r2SCAN run on Li₁₂Al₁₃O₂₆ [R3̄, No. 148] finished: theoretical density = 3.39 g/cm3, cohesive energy per atom = 5.66 eV per atom, density of states at the Fermi level = 0.222 per eV per atom
r2SCAN run on Sr₂₄B₇N₂₃ [P4mm, No. 99] finished: theoretical density = 4.23 g/cm3, formation energy ΔEcp relative to the most competing phases = 28 meV per atom, cohesive energy per atom = 4.68 eV per atom
r2SCAN run on Ti₆PdAu [F4₁32, No. 210] finished: theoretical density = 7.53 g/cm3, formation energy ΔEcp relative to the most competing phases = -1 meV per atom, cohesive energy per atom = 4.82 eV per atom, density of states at the Fermi level = 0.89 per eV per atom
r2SCAN run on NaTaN₂ [P4₁2₁2, No. 92] finished: theoretical density = 6.08 g/cm3, formation energy ΔEcp relative to the most competing phases = 11 meV per atom, cohesive energy per atom = 5.76 eV per atom